Computed values

Task: estimate the DFT-PBE result for the TaSiC₂(112̄0) surface [P3m1, No. 156] (4.8 Å thin film).
Answer: near-Fermi-level density of states (DOS, window half-width ≈ 0.2 eV) 0.313 states/eV per atom

Task: estimate the RPBE result for the TaNbAsP(100) surface [Imm2, No. 44] (5.1 Å thin film).
Answer: near-Fermi-level density of states (DOS, window half-width ≈ 0.2 eV) 0.806 states/eV per atom

Q: What does DFT-PBEsol give for the B19 TiPt(100) surface [Pmma, No. 51] (9.1 Å thin film) (remark: doubtful: the cells may differ in a second way, such as a distortion that only some of them made, so their differences needn't come from the stated change)?
A: The near-Fermi-level density of states (DOS, window half-width ≈ 0.2 eV) is 1.218 states/eV per atom.

Q: What does DFT-PBE give for SnSi2CGe2 [I-4m2] (remark: doubtful)?
A: The near-Fermi-level density of states (DOS, window half-width ≈ 0.2 eV) is 0.313 states/eV per atom.

Task: estimate the DFT-PBE result for the Heusler FeCo₂In(110) surface [Fm3̄m, No. 225] (8.3 Å thin film).
Answer: near-Fermi-level density of states (DOS, window half-width ≈ 0.2 eV) 0.880 states/eV per atom, electron spin polarization in an energy window around E_F -39.42 % and largest local magnetic moment (spin contribution) 2.704 μ_B

Q: What does DFT-r2SCAN give for the L12 MnPt₃(111) surface (11.3 Å thin film)?
A: The near-Fermi-level density of states (DOS, window half-width ≈ 0.2 eV) is 0.782 states/eV per atom, the electron spin polarization in an energy window around E_F is 12.52 % and the largest local magnetic moment (spin contribution) is 4.265 μ_B.

Task: estimate the DFT-PBE result for the Sn₂CGe(112̄0) surface [P3m1, No. 156] (5.9 Å thin film) (remark: doubtful).
Answer: near-Fermi-level density of states (DOS, window half-width ≈ 0.2 eV) 0.281 states/eV per atom

Task: estimate the DFT-PBE result for the (010) surface of PtPdSi2 [P21/m] (5.3 Å film).
Answer: near-Fermi-level density of states (DOS, window half-width ≈ 0.2 eV) 0.439 states/eV per atom

Q: What does DFT-r2SCAN give for the (10-11) surface of Sn4As3 [R-3m] (10.6 Å film)?
A: The near-Fermi-level density of states (DOS, window half-width ≈ 0.2 eV) is 0.369 states/eV per atom.

Q: What does DFT-PBEsol give for the HfNiGe₂(100) surface [Pmn2₁, No. 31] (5.8 Å thin film)?
A: The near-Fermi-level density of states (DOS, window half-width ≈ 0.2 eV) is 0.576 states/eV per atom.

Task: estimate the PBEsol+SOC result for the NbP(112̄0) surface [P6̄m2, No. 187] (6.6 Å thin film).
Answer: near-Fermi-level density of states (DOS, window half-width ≈ 0.2 eV) 0.671 states/eV per atom

Task: estimate the DFT-PBEsol result for GaAl₂ [C2/c, No. 15].
Answer: near-Fermi-level density of states (DOS, window half-width ≈ 0.2 eV) 0.380 states/eV per atom

Q: What does DFT-PBE give for the B₄N₂AsP(112̄0) surface [R3m, No. 160] (7.4 Å thin film)?
A: The near-Fermi-level density of states (DOS, window half-width ≈ 0.2 eV) is 0.052 states/eV per atom.

Task: estimate the DFT-PBE result for the Pt₂GeSi(010) surface [P2₁/m, No. 11] (7.3 Å thin film).
Answer: near-Fermi-level density of states (DOS, window half-width ≈ 0.2 eV) 0.396 states/eV per atom

Task: estimate the DFT-PBEsol result for the RbFeCl₃(101̄0) surface [P6₃/mmc, No. 194] (12.2 Å thin film).
Answer: near-Fermi-level density of states (DOS, window half-width ≈ 0.2 eV) 0.607 states/eV per atom, electron spin polarization in an energy window around E_F -100 % and largest local magnetic moment (spin contribution) 3.396 μ_B

Task: estimate the DFT-PBE result for a (001) slab of Ta (~10 Å thick).
Answer: near-Fermi-level density of states (DOS, window half-width ≈ 0.2 eV) 0.863 states/eV per atom

Q: What does DFT-PBEsol give for the HfTiSi₂(010) surface [P2₁/m, No. 11] (9.2 Å thin film)?
A: The near-Fermi-level density of states (DOS, window half-width ≈ 0.2 eV) is 0.477 states/eV per atom.

Q: What does DFT-PBE give for the rock-salt ZrC(001) surface [Fm3̄m, No. 225] (14.1 Å thin film)?
A: The near-Fermi-level density of states (DOS, window half-width ≈ 0.2 eV) is 0.135 states/eV per atom.

Q: What does DFT-PBE give for WMoGe₂Si₂ [Amm2, No. 38]?
A: The near-Fermi-level density of states (DOS, window half-width ≈ 0.2 eV) is 0.155 states/eV per atom.

Task: estimate the DFT-PBEsol result for the FeCoB₂(010) surface [Pmc2₁, No. 26] (7.8 Å thin film).
Answer: near-Fermi-level density of states (DOS, window half-width ≈ 0.2 eV) 0.780 states/eV per atom, electron spin polarization in an energy window around E_F -27.15 % and largest local magnetic moment (spin contribution) 1.977 μ_B

Task: estimate the DFT-r2SCAN result for PdNiSi [P6̄2m, No. 189].
Answer: near-Fermi-level density of states (DOS, window half-width ≈ 0.2 eV) 0.232 states/eV per atom

Task: estimate the DFT-PBEsol result for the (100) surface of MoSiO4 [Cmmm] (6.3 Å film) (remark: doubtful).
Answer: near-Fermi-level density of states (DOS, window half-width ≈ 0.2 eV) 0.170 states/eV per atom

Task: estimate the DFT-PBE result for the RuVO₄(100) surface [Cmmm, No. 65] (9.8 Å thin film).
Answer: near-Fermi-level density of states (DOS, window half-width ≈ 0.2 eV) 0.537 states/eV per atom

Task: estimate the DFT-PBEsol result for the MgFeB₄(112̄0) surface [P6/mmm, No. 191] (9.0 Å thin film).
Answer: near-Fermi-level density of states (DOS, window half-width ≈ 0.2 eV) 0.459 states/eV per atom, electron spin polarization in an energy window around E_F 7.85 % and largest local magnetic moment (spin contribution) 1.860 μ_B